First-principles data

crystal & symmetry & system & method & remark & result & measured \\
\hline
Tl$_{2}$PbTe$_{3}$ & P$\bar{3}$m1 & - & r2SCAN+rVV10 & - & ΔH$_{f}$ -0.3 eV/atom & - \\
Mg7ZnO8 & P4/mmm & - & DD-r2SCANH with spin-orbit coupling & - & computed bandgap 6.7 eV & - \\
Cu2Ag2Sn & R-3m & - & r2SCAN+rVV10 & - & calculated density 9.75 g/cc; formation energy ΔE$_{cp}$ relative to the most competing phases 96 meV per atom; cohesive energy E$_{c}$ 3.52 eV/atom; DOS at E$_{F}$ 0.23 per eV per atom & - \\
titanium silicon carbide MAX phase & - & (10$\bar{1}$4) facet & r2SCAN & - & WF 4.5 eV & Ti3SiC2 (P63/mmc): work function = 5.07 eV \\
AuAsTe & C2/c & - & r2SCAN+rVV10 & - & ΔH$_{f}$ -0.1 eV/atom & - \\
Ca$_{3}$Ga$_{4}$Al$_{7}$ & C2/m & - & Meep, on r2SCAN & - & WGP extinction ratio at 193 nm 7.0 dB; transmittance of the wire-grid polariser at a wavelength of 193 nm 27 % & - \\
TeSe & P1 & (100) facet & r2SCAN+rVV10 & - & E$_{surf}$ 0.2 J/m2 & - \\
NiTeS & Pnma & - & r2SCAN & - & atomic volume 18 Å³ per atom & - \\
Zn(OH)$_{2}$·H$_{2}$O & P31c & (10$\bar{1}$1) facet & r2SCAN & may be polar & E$_{surf}$ 0.3 J/m2 & - \\
ThAu$_{2}$ & P6/mmm & - & r2SCAN & - & magnetization M 0.0 μB per atom & - \\
Ga$_{2}$Si$_{2}$O$_{7}$ & C2/c & - & HSE06 & - & computed bandgap 6.0 eV & - \\
Mn$_{3}$NTe & Pm$\bar{3}$m & - & r2SCAN & - & calculated density 6.72 g/cc; formation energy ΔE$_{cp}$ relative to the most competing phases 222 meV per atom; cohesive energy E$_{c}$ 3.67 eV/atom; DOS at E$_{F}$ 0.58 per eV per atom & - \\
Tl$_{2}$Nb$_{2}$O$_{7}$ & Ima2 & - & a learned potential, on a structure that the potential relaxed and DFT didn't & - & MLIP-relaxed volume (no DFT relaxation) 13.66 Å³ per atom; MLFF formation energy E$_{form}$ of the MLFF-optimised structure without DFT re-optimisation -2.118 eV/atom; energy relative to competing phases from a machine-learning potential, on a geometry optimized with the potential but not with DFT 28 meV per atom & - \\
MgSi8C8 & P-6m2 & temperature: 300 & r2SCAN & - & mean κ$_{lat}$ at 300 K with no phonon–isotope scattering (r2SCAN phonon BTE) 108.67 W m⁻¹ K⁻¹; four-phonon (4ph) share of scattering among the phonons responsible for heat transport at 300 K from the Peierls–Boltzmann equation in r2SCAN 4.9 %; phonon MFP at 50% of cumulative κ$_{L}$ at 300 K from the Boltzmann transport equation with r2SCAN 87.5 nm & - \\
Li$_{2}$VO$_{2}$ & P$\bar{3}$m1 & - & r2SCAN+U & - & ΔH$_{f}$ -2.1 eV/atom & - \\
DyCo2B2 (116) surface & No. 139 & treated as non-magnetic & r2SCAN & - & WF 3.7 eV & - \\
SbNOF8 & P1 & - & r2SCAN & - & shear elastic modulus 7 GPa; modulus of elasticity 17 GPa & - \\
Hf$_{2}$AlN MAX phase & P6$_{3}$/mmc & - & r2SCAN & - & atomic volume 16 Å³ per atom & - \\
bismuth monosulfide (BiS) & P$\bar{3}$m1 & - & vdW-DF-cx & - & calculated density 7.47 g/cc; formation energy ΔE$_{cp}$ relative to the most competing phases 32 meV per atom; DOS at E$_{F}$ 0.08 per eV per atom & BiS (phase not stated): density = 7.7 g/cm³ \\
Ni$_{3}$Zn$_{2}$Ga & P$\bar{3}$m1 & - & r2SCAN & - & ΔH$_{f}$ -0.3 eV/atom & - \\
Li3Ir3In2 & P-4m2 & - & r2SCAN+rVV10 & - & ΔH$_{f}$ -0.2 eV/atom & - \\
KW$_{3}$S$_{3}$ & P6$_{3}$/m & - & r2SCAN & - & calculated density 7.51 g/cc; formation energy ΔE$_{cp}$ relative to the most competing phases 55 meV per atom; cohesive energy E$_{c}$ 5.52 eV/atom & - \\
AlMoO3 & P-31m & - & r2SCAN & - & magnetization M 0.0 μB per atom & - \\
YIn$_{7}$N$_{8}$ & P3m1 & temperature: 300, grain: 20 & Boltzmann equation in r2SCAN+rVV10 & - & direction-averaged lattice contribution to the thermal conductivity at 300 K from Boltzmann transport theory at the r2SCAN level 49.33 W m⁻¹ K⁻¹; smallest principal value of the lattice thermal conductivity tensor at 300 K from the Boltzmann transport equation with r²SCAN 46.54 W m⁻¹ K⁻¹; κ$_{ph}$ anisotropy ratio (max/min, 300 K, r2SCAN-BTE) 1.18; mean ratio of phonon line width to phonon frequency at 300 K (DFT-BTE, r2SCAN) 0.30 %; r²SCAN+rVV10 κ$_{l}$,avg at T = 300 K and grain size d = 20 nm 8.55 W m⁻¹ K⁻¹ & - \\
Cs$_{2}$BaCdBiAs & Pmc2$_{1}$ & - & HSE06 & - & computed direct gap E$_{g}$^dir 0.75 eV & - \\
Pd2PtCd2In & Pmc21 & - & r2SCAN & - & shear elastic modulus 24 GPa; modulus of elasticity 68 GPa & - \\
TlBi & P$\bar{6}$m2 & - & r2SCAN+rVV10 & - & magnetization M 0.0 μB per atom & - \\
Ga$_{8}$Ge$_{2}$O$_{15}$ & C2/m & - & r2SCAN & - & computed bandgap 0.0 eV & - \\
La$_{8}$Ti$_{3}$W$_{13}$O$_{51}$ & P3m1 & wavelength: 633, thickness: 10 & r2SCAN, for the best-conducting or the mean polarisation & - & energy of the lowest-lying plasmon mode for the most conducting or the mean polarization 2.01 eV & - \\
MoTc$_{2}$Si & P4/mmm & - & PBEsol & - & calculated density 9.68 g/cc; formation energy ΔE$_{cp}$ relative to the most competing phases 67 meV per atom; DOS at E$_{F}$ 0.65 per eV per atom & - \\
zinc thioaluminate (ZnAl$_{2}$S$_{4}$) & Fd$\bar{3}$m & - & r2SCAN+rVV10, averaged at 300 K & - & average effective mass of holes 0.73 m_e & - \\
SiBCP & P3m1 & - & HSE06 & - & atomic volume 11 Å³ per atom & - \\